DFT results

A (11-20)-oriented surface of PbSi7 [R3m] (t_film = 9.9 Å) was studied in DFT-PBEsol, where its DOS within ~0.2 eV of EF equals 0.272 states/eV per atom.